First-principles data

LAK on r2SCAN geometries predicts that a Ga atom (bonded to 6 O; 3.67 Å from the defect) at an O vacancy holding one H (charge +1; as H on metal; the missing O was bonded to 1 In and 2 Ga; nearest metals Ga at 1.7 Å, Ga at 1.8 Å, In at 2.6 Å, Ga at 3.3 Å and In at 3.7 Å) in amorphous In-Ga oxide (In:Ga = 1:5) (remark: such values missed their lab check; a learned potential made the glass) has a quadrupole coupling C_Q of ⁷¹Ga of -30.9 MHz.

r²SCAN predicts that a Ga atom (bonded to 6 O; 3.21 Å from the defect) at an O vacancy (charge 0; the missing O was bonded to 3 Ga; nearest metals Ga at 1.7 Å, Ga at 1.7 Å, Ga at 2.1 Å, Ga at 3.1 Å and Ga at 3.2 Å) in am-Ga2O3 (remark: such values missed their lab check; a learned potential made the glass) has a quadrupole coupling C_Q of ⁷¹Ga of 16.4 MHz and a field-gradient asymmetry η of 0.44.

LAK on r2SCAN geometries gives a Ga atom (bonded to 5 O; 3.62 Å from the defect) at an O vacancy (charge +2; the missing O was bonded to 3 Ga; nearest metals Ga at 2.4 Å, Ga at 2.8 Å, Ga at 2.9 Å, Ga at 3.2 Å and Ga at 3.3 Å) in amorphous In-Ga-Zn oxide (In:Ga:Zn = 1:4:1) (remark: such values missed their lab check; a learned potential made the glass; includes a lasting rearrangement of the glass) a quadrupole coupling C_Q of ⁷¹Ga of -15.6 MHz.

LAK on r2SCAN geometries gives a Ga atom (with a share of the trapped electrons; neighbours O at 1.89, 1.90 and 1.90 Å; nearest metal In at 2.70 Å; 1.47 Å from the defect) at an O vacancy (charge 0; the missing O was bonded to 1 In and 2 Ga; nearest metals Ga at 1.5 Å, In at 1.5 Å, Ga at 2.5 Å, Ga at 3.3 Å and In at 3.4 Å) in amorphous In-Ga-O with In:Ga = 1:2 (remark: such values missed their lab check; a learned potential made the glass) a quadrupole coupling C_Q of ⁷¹Ga of -17.3 MHz and a field-gradient asymmetry η of 0.51.